* the reaction HCN* → CH* + N* on Rh(111) precovered with 2.0 CN per nm², 1.01 nm² cell: harmonic transition-state theory on rev-vdW-DF2 (remark: this method missed its lab check on clean surfaces' barriers) log10 k_f(200 °C) in s⁻¹ 4.2, log10 k_f(300 °C) in s⁻¹ 5.7, log10 k_f(400 °C) in s⁻¹ 6.8, log10 of the reverse reaction rate per site in s⁻¹ at unit coverages and 300 °C -0.3
* the reaction SiOCH3* → CH3O* + Si* on Si-terminated HfSi(210) (axes b < c < a): harmonic transition-state theory on rev-vdW-DF2 (remark: this method missed its lab check on barriers) log10 k_f(200 °C) in s⁻¹ 8.8, log10 k_f(300 °C) in s⁻¹ 9.6, log10 k_f(400 °C) in s⁻¹ 10.2, log10 of the reverse reaction rate per site in s⁻¹ at unit coverages and 300 °C 6.2
* the reaction Ru(EtCp)(dmpd)* + H* → Ru(dmpd)* + EtCpH* on Ru(10-15), EtCpH: 1-ethylcyclopentadiene, dmpd: 2,4-dimethylpentadienyl: harmonic transition-state theory on rev-vdW-DF2 (remark: this method missed its lab check on barriers; the path may rise further; the barrier may be far too high, as the path may not begin at the reactant's lowest pose; only an estimate, as no saddle converged) log10 of the forward rate constant in s⁻¹ at 200 °C, per site at unit coverages -5.3, log10 of the forward rate constant in s⁻¹ at 300 °C, per site at unit coverages -2.1, log10 of the forward rate constant in s⁻¹ at 400 °C, per site at unit coverages 0.1, log10 of the reverse reaction rate per site in s⁻¹ at unit coverages and 300 °C -13.1
* *CH3CH(CH3)NCHC → *CH3C(CH3)NCHC + *H on CoSi2(111) (Si-terminated): harmonic transition-state theory on optB88-vdW//rev-vdW-DF2 (remark: the same calculation in rev-vdW-DF2 missed its lab check on barriers) log10 k_f(200 °C) in s⁻¹ 0.4, log10 k_f(300 °C) in s⁻¹ 2.6, log10 k_f(400 °C) in s⁻¹ 4.1, log10 of the reverse reaction rate per site in s⁻¹ at unit coverages and 300 °C 5.0
* the reaction MoHCp(CO)3* + O* → MoHCp(CO)2* + CO2* on Mo(110): harmonic transition-state theory on rev-vdW-DF2 (remark: this method missed its lab check on barriers; only an estimate, as no saddle converged) log10 of the forward rate constant in s⁻¹ at 200 °C, per site at unit coverages -4.8, log10 of the forward rate constant in s⁻¹ at 300 °C, per site at unit coverages -1.7, log10 of the forward rate constant in s⁻¹ at 400 °C, per site at unit coverages 0.6, log10 of the reverse reaction rate per site in s⁻¹ at unit coverages and 300 °C 6.2
* the reaction COOH* → CO* + OH* on Co/Si-terminated CoSi(100): harmonic transition-state theory on rev-vdW-DF2 (remark: this method missed its lab check on barriers; the saddle is mainly another motion than the bond's breaking) log10 k_f(200 °C) in s⁻¹ 7.1, log10 k_f(300 °C) in s⁻¹ 8.2, log10 k_f(400 °C) in s⁻¹ 9.0, log10 of the reverse reaction rate per site in s⁻¹ at unit coverages and 300 °C -3.3
* loss of the last ligand from Al(N(CH3)3)* to form Al* and N(CH3)3* on W(110): harmonic transition-state theory on rev-vdW-DF2 (remark: this method missed its lab check on barriers; the barrier may be too low, as DFT didn't follow the whole path) log10 k_f(200 °C) in s⁻¹ 3.0, log10 k_f(300 °C) in s⁻¹ 4.8, log10 k_f(400 °C) in s⁻¹ 6.0, log10 of the reverse reaction rate per site in s⁻¹ at unit coverages and 300 °C 7.6
* reaction Ni(iPr-amd)* → Ni(CH3CH(CH2)NC(CH3)NCH(CH3)CH3)* + H* on Al/Ni-terminated NiAl(110), iPr-amd: N,N'-diisopropylacetamidinate: harmonic transition-state theory on r2SCAN+rVV10//rev-vdW-DF2 (remark: the same calculation in rev-vdW-DF2 missed its lab check on barriers; the barrier may be too low, as DFT didn't follow the whole path) log10 k_f(200 °C) in s⁻¹ 6.3, log10 k_f(300 °C) in s⁻¹ 7.4, log10 k_f(400 °C) in s⁻¹ 8.2, log10 of the reverse reaction rate per site in s⁻¹ at unit coverages and 300 °C 9.2
* CH3C(CH)CH2* → CH2C(CH)CH2* + H* on Al/Rh-terminated RhAl(110): harmonic transition-state theory on RPBE//rev-vdW-DF2 log10 k_f(200 °C) in s⁻¹ 2.8, log10 k_f(300 °C) in s⁻¹ 4.5, log10 k_f(400 °C) in s⁻¹ 5.7, log10 of the reverse reaction rate per site in s⁻¹ at unit coverages and 300 °C 9.1
* reaction AlH2(iPr-amd)* → AlH2* + iPr-amd* on Al-terminated θ-CuAl2(001), iPr-amd: N,N'-diisopropylacetamidinate: harmonic transition-state theory on r2SCAN+rVV10//rev-vdW-DF2 (remark: the same calculation in rev-vdW-DF2 missed its lab check on barriers; the barrier may be too low, as DFT didn't follow the whole path; DFT didn't follow the whole path) log10 k_f(200 °C) in s⁻¹ 2.3, log10 k_f(300 °C) in s⁻¹ 4.4, log10 k_f(400 °C) in s⁻¹ 5.9, log10 of the reverse reaction rate per site in s⁻¹ at unit coverages and 300 °C 5.9, common logarithm of the reaction probability per molecule striking the surface from the gas at 300 °C 0.0
* the reaction HCN* → CH* + N* on Si-terminated tetragonal MoSi2(112) precovered with 16.9 Si per nm², 1.24 nm² cell: harmonic transition-state theory on RPBE//rev-vdW-DF2 (remark: the surface itself rearranges; the layer rearranges into a lower form than its reference; the layer has a lower arrangement that the search missed; the barrier may be too high, as the path starts above the reactants' lowest state; counts from the reactant's rearranged layer; the top may be too high, as its layer is in a higher form than the reactant's) log10 k_f(200 °C) in s⁻¹ -0.9, log10 k_f(300 °C) in s⁻¹ 1.5, log10 k_f(400 °C) in s⁻¹ 3.1, log10 of the reverse reaction rate per site in s⁻¹ at unit coverages and 300 °C 0.3
* surface step CH3C(O)CHCCHC* + O* → CH2C(O)CHCCHC* + OH* on the (111) face of iridium: harmonic transition-state theory on rev-vdW-DF2 (remark: this method missed its lab check on barriers; the barrier may be too low, as DFT didn't follow the whole path) log10 of the forward rate constant in s⁻¹ at 200 °C, per site at unit coverages 2.1, log10 of the forward rate constant in s⁻¹ at 300 °C, per site at unit coverages 3.8, log10 of the forward rate constant in s⁻¹ at 400 °C, per site at unit coverages 5.0, log10 of the reverse reaction rate per site in s⁻¹ at unit coverages and 300 °C 5.5
* hydrogen transfer from cyclo[C(CH3)CH2CH2CH2CH]* to the Sc/Si-terminated ScSi(010) surface (forming cyclo[C(CH3)CH2CH2CHCH]* + H*, axes c < a < b): harmonic transition-state theory on optB88-vdW//rev-vdW-DF2 (remark: the same calculation in rev-vdW-DF2 missed its lab check on barriers; the program warned about an electronic state) log10 k_f(200 °C) in s⁻¹ 6.9, log10 k_f(300 °C) in s⁻¹ 7.8, log10 k_f(400 °C) in s⁻¹ 8.5, log10 of the reverse reaction rate per site in s⁻¹ at unit coverages and 300 °C 4.2, common logarithm of the reaction probability per molecule striking the surface from the gas at 300 °C -1.0
* reaction SiCH2CHCH2* → CH2CHCH2* + Si* on Si-terminated IrSi(011) (axes b < a < c): harmonic transition-state theory on optB88-vdW//rev-vdW-DF2 (remark: the same calculation in rev-vdW-DF2 missed its lab check on barriers; only an estimate, as no saddle converged) log10 k_f(200 °C) in s⁻¹ 9.8, log10 k_f(300 °C) in s⁻¹ 10.6, log10 k_f(400 °C) in s⁻¹ 11.2, log10 of the reverse reaction rate per site in s⁻¹ at unit coverages and 300 °C 11.0
* NiCl2* + Si* → NiCl* + SiCl* over the Ni-terminated δ-Ni2Si (100) surface (cell axes b < a < c): harmonic transition-state theory on r2SCAN+rVV10//rev-vdW-DF2 (remark: the same calculation in rev-vdW-DF2 missed its lab check on barriers; the surface itself rearranges; the saddle is only one stage's, and another may be higher; DFT didn't follow the whole path) log10 of the forward rate constant in s⁻¹ at 200 °C, per site at unit coverages 10.2, log10 of the forward rate constant in s⁻¹ at 300 °C, per site at unit coverages 10.6, log10 of the forward rate constant in s⁻¹ at 400 °C, per site at unit coverages 10.9
* the reaction SiHBr3* → SiBr3* + H* on Si-terminated C54-TiSi2(111): harmonic transition-state theory on optB88-vdW//rev-vdW-DF2 (remark: the same calculation in rev-vdW-DF2 missed its lab check on barriers; no saddle, as the path falls straight to the products) log10 k_f(200 °C) in s⁻¹ 12.5, log10 k_f(300 °C) in s⁻¹ 12.5, log10 k_f(400 °C) in s⁻¹ 12.5, log10 of the reverse reaction rate per site in s⁻¹ at unit coverages and 300 °C 5.6, common logarithm of the reaction probability per molecule striking the surface from the gas at 300 °C -0.2
* H loss from BH2N(C(CH3)(NCH3))(CH3)* to give BHN(C(CH3)(NCH3))(CH3)* + H* on the Co(0001) facet: harmonic transition-state theory on r2SCAN+rVV10//rev-vdW-DF2 (remark: the same calculation in rev-vdW-DF2 missed its lab check on barriers) log10 k_f(200 °C) in s⁻¹ 8.9, log10 k_f(300 °C) in s⁻¹ 9.7, log10 k_f(400 °C) in s⁻¹ 10.2, log10 of the reverse reaction rate per site in s⁻¹ at unit coverages and 300 °C 12.6, common logarithm of the reaction probability per molecule striking the surface from the gas at 300 °C 0.0
* the reaction Al(CH3)Cl2* → Al(CH3)Cl* + Cl* on Cu(111): harmonic transition-state theory on RPBE//rev-vdW-DF2 log10 k_f(200 °C) in s⁻¹ 9.5, log10 k_f(300 °C) in s⁻¹ 10.1, log10 k_f(400 °C) in s⁻¹ 10.5, log10 of the reverse reaction rate per site in s⁻¹ at unit coverages and 300 °C 11.6, common logarithm of the reaction probability per molecule striking the surface from the gas at 300 °C -5.8
* *SiBr4 → *SiBr3 + *Br on NbSi2(10-12) (Si-terminated): harmonic transition-state theory on RPBE//rev-vdW-DF2 (remark: the reactant is unbound in this method, so this means little) log10 k_f(200 °C) in s⁻¹ 6.9, log10 k_f(300 °C) in s⁻¹ 7.9, log10 k_f(400 °C) in s⁻¹ 8.6
* CHNH* -> CNH* + H* on PtSi(011) with Si termination, in the b < a < c setting: harmonic transition-state theory on RPBE//rev-vdW-DF2 log10 k_f(200 °C) in s⁻¹ 2.6, log10 k_f(300 °C) in s⁻¹ 4.8, log10 k_f(400 °C) in s⁻¹ 6.2, log10 of the reverse reaction rate per site in s⁻¹ at unit coverages and 300 °C 5.3
* the reaction Ta((CH3)3CNH)(NH3)* → Ta((CH3)3CNH)(NH2)* + H* on N-terminated ε-TaN(10-11): harmonic transition-state theory on RPBE//rev-vdW-DF2 (remark: the barrier may be too low, as DFT didn't follow the whole path) log10 k_f(200 °C) in s⁻¹ 7.7, log10 k_f(300 °C) in s⁻¹ 8.5, log10 k_f(400 °C) in s⁻¹ 9.1, log10 of the reverse reaction rate per site in s⁻¹ at unit coverages and 300 °C -3.3
* decomposition of adsorbed CH3C(CH3)N to adsorbed CH3CN and adsorbed CH3 on N/Ti-terminated TiN(100): harmonic transition-state theory on optB88-vdW//rev-vdW-DF2 (remark: the same calculation in rev-vdW-DF2 missed its lab check on barriers) log10 k_f(200 °C) in s⁻¹ -1.8, log10 k_f(300 °C) in s⁻¹ 0.8, log10 k_f(400 °C) in s⁻¹ 2.6, log10 of the reverse reaction rate per site in s⁻¹ at unit coverages and 300 °C 5.0
* *SiFI → *SiI + *F on TaSi2(10-12) (Si-terminated): harmonic transition-state theory on optB88-vdW//rev-vdW-DF2 (remark: the same calculation in rev-vdW-DF2 missed its lab check on barriers; the surface itself rearranges) log10 k_f(200 °C) in s⁻¹ 9.6, log10 k_f(300 °C) in s⁻¹ 10.1, log10 k_f(400 °C) in s⁻¹ 10.4, log10 of the reverse reaction rate per site in s⁻¹ at unit coverages and 300 °C 7.3
* the reaction Ru(CH3NC(CH3)NCH2)* → Ru* + CH3NC(CH3)NCH2* on Al-terminated RuAl(100): harmonic transition-state theory on optB88-vdW//rev-vdW-DF2 (remark: the same calculation in rev-vdW-DF2 missed its lab check on barriers) log10 k_f(200 °C) in s⁻¹ -0.8, log10 k_f(300 °C) in s⁻¹ 1.7, log10 k_f(400 °C) in s⁻¹ 3.5, log10 of the reverse reaction rate per site in s⁻¹ at unit coverages and 300 °C 1.8
* reaction Mo((CH3)3CN)2* → Mo((CH3)3CN)* + (CH3)3CN* on Si-terminated Mo3Si(110): harmonic transition-state theory on r2SCAN+rVV10//rev-vdW-DF2 (remark: the same calculation in rev-vdW-DF2 missed its lab check on barriers) log10 k_f(200 °C) in s⁻¹ -0.9, log10 k_f(300 °C) in s⁻¹ 1.4, log10 k_f(400 °C) in s⁻¹ 3.0, log10 of the reverse reaction rate per site in s⁻¹ at unit coverages and 300 °C 3.8
* reaction NH* + O* → OH* + N* on Mo/N-terminated β-Mo2N(001): harmonic transition-state theory on optB88-vdW//rev-vdW-DF2 (remark: the same calculation in rev-vdW-DF2 missed its lab check on barriers; the barrier may be too low, as DFT didn't follow the whole path; a much lower path may exist) log10 of the forward rate constant in s⁻¹ at 200 °C, per site at unit coverages -0.6, log10 of the forward rate constant in s⁻¹ at 300 °C, per site at unit coverages 1.7, log10 of the forward rate constant in s⁻¹ at 400 °C, per site at unit coverages 3.3, log10 of the reverse reaction rate per site in s⁻¹ at unit coverages and 300 °C 4.3
* the reaction CH3N(CH2)CH2CHN(C)CH3* → CH3N(C)CHCH2N(CH2)CH2* + H* on Al/Co-terminated CoAl(110): harmonic transition-state theory on RPBE//rev-vdW-DF2 log10 k_f(200 °C) in s⁻¹ 5.1, log10 k_f(300 °C) in s⁻¹ 6.5, log10 k_f(400 °C) in s⁻¹ 7.5, log10 of the reverse reaction rate per site in s⁻¹ at unit coverages and 300 °C 5.3
* SiCl3N(CH3)2(ads) → SiCl2N(CH3)2(ads) + Cl(ads) on TiSi(210) (Si termination, b < c < a setting): harmonic transition-state theory on RPBE//rev-vdW-DF2 (remark: the reactant is unbound in this method, so this means little) log10 k_f(200 °C) in s⁻¹ 4.2, log10 k_f(300 °C) in s⁻¹ 5.4, log10 k_f(400 °C) in s⁻¹ 6.3
* reaction Ni(acac)2* → Ni(acac)* + acac* on Si-terminated NiSi2(111), acac: acetylacetonate: harmonic transition-state theory on r2SCAN+rVV10//rev-vdW-DF2 (remark: the same calculation in rev-vdW-DF2 missed its lab check on barriers; no saddle, and the path may rise further) log10 k_f(200 °C) in s⁻¹ 8.4, log10 k_f(300 °C) in s⁻¹ 8.8, log10 k_f(400 °C) in s⁻¹ 9.1, log10 of the reverse reaction rate per site in s⁻¹ at unit coverages and 300 °C -2.3, common logarithm of the reaction probability per molecule striking the surface from the gas at 300 °C 0.0
* CH2* → CH* + H* on Hf/N-terminated HfN(100): harmonic transition-state theory on RPBE//rev-vdW-DF2 (remark: the program warned about an electronic state) log10 k_f(200 °C) in s⁻¹ -5.8, log10 k_f(300 °C) in s⁻¹ -2.5, log10 k_f(400 °C) in s⁻¹ -0.2, log10 of the reverse reaction rate per site in s⁻¹ at unit coverages and 300 °C 3.6